an interstitial Ag atom in normal-density a-SiO$_2$ generated by bond switching (charge: 0, configurational average over supercells) was studied in DFT-r2SCAN (remark: the glass is a bond-switching model), where its Ag Bader charge, initial configuration of migration equals 0.10 e, its net spin moment at the start of migration equals 1 Bohr magnetons, its first-neighbor distance of Ag at the starting point of the migration path equals 3.21 Å and its E$_{strain}$ of the glass (initial state of migration) equals 0.00 eV.